Calculated properties

Calculations on Zn2HfTiN4(011) in Pc with DFT (r2SCAN) (remark: may be polar) yield a surface energy of 1.82 J/m2.
Calculations on the (02-21) surface of SrI2·6H2O in P321 with r²SCAN+rVV10 (remark: perhaps lowered by a distortion) yield a surface energy of 0.24 J/m2.
With r²SCAN+rVV10, we obtain for YBiTe3(10-14) in R-3m a surface energy of 0.59 J/m2.
Calculations on the (110) surface of Nb3C in Pmmn with DFT (r2SCAN) yield a surface energy of 2.76 J/m2.
With DFT (r2SCAN), we obtain for the (211) surface of PbNd2S4 in I-42d a surface energy of 0.64 J/m2.
With DFT (r2SCAN), we obtain for Heusler Fe2VAl(210) (NSP calculation) a surface energy of 3.64 J/m2.
Calculations on LiBaGaP2(116) in I-4m2 with DFT (r2SCAN) yield a surface energy of 0.62 J/m2.
With DFT (r2SCAN), we obtain for a (201)-oriented surface of TmYO2(O2) in Cm a surface energy of 1.13 J/m2.